DFT results

bare TiN(100), C atom (bonded to 2 H and 2 C; one of 2 alike) of intact adsorbed trimethyl(pyrrolidino)silane, coverage 0.86 per nm² by r2SCAN on r2SCAN+rVV10 geometries -> Q_Bader of C (ground state) 0.06 e
Co (P63/mmc, No. 194), Os substituting for Co at the basal ⟨a⟩ edge dislocation, slip vector 1/3⟨11-20⟩, slip plane (0001), line sense along ⟨1-100⟩, linear defect density 1 per 8.7 Å by RPBE -> shortest interatomic distance to Os at the core 2.53 Å, Löwdin atomic charge of Os at the dislocation core -0.20 e, Hirshfeld magnetic moment of Os at the dislocation core 0.22 μ_B, separation between the most favourable binding site and the centre of the dislocation core 5.4 Å, excess Voronoi volume of its most stable site in the clean dislocation core 4.3 %
a-InGaZnO (In:Ga:Zn = 3:1:1), Ga atom (bonded to 4 O; 3.97 Å from the defect) at an O vacancy (charge +2; the missing O was bonded to 2 In, 1 Ga and 1 Zn; nearest metals Zn at 2.1 Å, In at 2.5 Å, In at 2.5 Å, Ga at 2.7 Å and In at 3.5 Å) by LAK on r2SCAN geometries (remark: such values missed their lab check; a learned potential made the glass; includes a lasting rearrangement of the glass; the sign means little, as η is near 1) -> ⁷¹Ga quadrupolar coupling constant C_Q 19.1 MHz
Mo((CH3)3CN) adsorbed on Si-terminated Mo3Si(110) by rev-vdW-DF2 -> total net Bader charge summed over the adsorbate atoms -0.61 e, change in work function due to adsorption of one adsorbate per 1.35 nm² -0.78 eV, largest harmonic frequency of the adsorbed species 3009 cm⁻¹
alpha-Al2O3, Mo dopant on an Al site, neutral charge state, spin moment 3 μB, orientationally averaged by HSE06 (partly with r2SCAN force constants) + T-matrix and Boltzmann transport (remark: the same calculation in r2SCAN missed its lab check; leaves out scattering by the defect's spin or reorientation) -> lattice thermal conductivity at 300 K for a defect concentration of 1 × 10¹⁷ cm⁻³ 37.3 W m-1 K-1, lattice thermal conductivity κL (300 K, 1e18 defects/cm³) 37.2 W m-1 K-1, phonon thermal conductivity at 300 K and a defect density of 1 × 10¹⁹ cm⁻³ 36.0 W m-1 K-1, lattice contribution to the thermal conductivity at 300 K with 1 × 10²⁰ defects per cm³ 29.4 W m-1 K-1, lattice thermal conductivity at 300 K for a defect concentration of 1 × 10²¹ cm⁻³ 15.8 W m-1 K-1
process CdH2(g) + e⁻ → CdH(g) + H⁺(g) + 2e⁻ by PBE0-D3(BJ)//ωB97X-D3(BJ) (remark: not checked against measurements) -> reaction threshold energy from thermochemistry at 0 K 16.56 eV
Cl substituting for Mo at the coincidence interface of tetragonal MoSi2(110) with Ta-terminated WC-type TaN(0001), one solute atom per 0.71 nm², matched at 4:9 surface cells, rotated by 0.1°, TaN strained by 2.8% and 2.5% by RPBE (remark: the same calculation in r2SCAN missed its lab check; an idealized interface, with no sites tried inside the TaN; the conductor would break within itself first) -> Rice-Wang change in work of separation per solute atom, solute on the MoSi2 fracture surface (negative if embrittling) -3.53 eV
MgCl2(10-14), reaction Mg(HCOO)2* → Mg vacancy + Mg(HCOO)2(g) at a top Mg atom (originally bonded to 5 Cl), 1.56 nm² cell by r2SCAN+rVV10 (remark: not checked against measurements) -> energy change on desorption of the etch product 3.28 eV
negative-ion formation pathway Be(OH) + e⁻ → OH⁻ + Be in the gas phase by ωB97M-V//ωB97X-D3(BJ) (remark: not checked against measurements) -> reaction threshold energy from thermochemistry at 0 K 2.75 eV
6.25 cat.% La-doped monoclinic (P21/c) HfO2 with charge-compensating vacancies on 1.56% of the oxygen sites and the dopants filling consecutive cation planes perpendicular to the c axis of the polar phase, no applied stress or strain, modeled with a Hf30La2O63 cell by HSE06 on r2SCAN+rVV10 geometries (remark: not checked against measurements) -> HOMO offset relative to the polar orthorhombic Pca2_1 phase, with levels aligned at the anions 0.02 eV, conduction band minimum relative to that of the polar Pca21 phase (aligned at the anions) 0.25 eV
clean (110) facet of Mo, inhibitor layer of ethanethiol (bound by EtSH → C2H5S* + ½ H2), 1.54 nm² surface unit cell by optB88-vdW//r2SCAN+rVV10 (remark: r2SCAN+rVV10 missed its lab check on layers' densities and losses) -> saturation coverage, until sites run out or further molecules gain over 2.0 eV less than the first 6.5 molecules per nm²
CuAu-I ordered InGaAs2 (P-4m2), As on Ga's site, an ordered alloy, in its lowest form at each charge by r2SCAN (remark: not checked against measurements) -> lowest principal value of the force dipole tensor at defect charge q = +2, Fermi level at the top of the valence band (positive when it dilates the crystal) 0.6 eV, median eigenvalue of Pij for q = +2 and EF = Ev (positive = lattice expansion) 5.4 eV, P_max(q = +2, EF = E_VBM), largest eigenvalue of the elastic dipole tensor (positive = expansion) 5.4 eV
wurtzite GaN (P63mc), interstitial Fe, charge +3, spin 5/2, about C3v symmetry, nucleus: Ga with 4 N at 1.88 to 2.06 Å and 1 Fe at 2.54 Å, 2.54 Å from the atom with the most spin, mean of 3 alike by PBEsol on HSE06 geometries (remark: the sign means little, as η is near 1) -> ⁶⁹Ga quadrupolar coupling constant CQ -41.1 MHz
the gas-phase dissociative ionization e⁻ + Al(SiH3)3 → Al(SiH3)2 + SiH3⁺ + 2 e⁻ by B2GP-PLYP-D3(BJ)//ωB97X-D3(BJ) (remark: not checked against measurements) -> reaction threshold energy from thermochemistry at 0 K 10.83 eV
gas-phase reaction ReO3Et → ReO3H + C2H4 by r2SCAN-D4//PBE0-D3(BJ) (remark: not checked against measurements) -> reaction enthalpy change, ΔH_rxn (298 K) 152.1 kJ mol⁻¹
clean (111) facet of Cu, reaction Ru(EtCp)(NC4H4) → Ru(NC4H4)* + EtCp* (Ru(EtCp)(NC4H4) = (ethylcyclopentadienyl)(pyrrolyl)ruthenium), at a gas pressure of 10 Pa, in a 0.88 nm² simulation cell by transition-state theory on optB88-vdW//r2SCAN+rVV10 (remark: r2SCAN+rVV10 missed its lab check on sticking probabilities; a lower, reacted state exists; crowded by its periodic images; the product can fall back, so it assumes a further step that takes 1 s; the saddle may be that of another motion; with estimated vibrations) -> log10(net TOF / s⁻¹) at 150 °C, without competing reactions -16.1, log10(net TOF / s⁻¹) at 250 °C, without competing reactions -11.8, log10(net TOF / s⁻¹) at 350 °C, without competing reactions -11.8, log10(net TOF / s⁻¹) at 450 °C, without competing reactions -11.9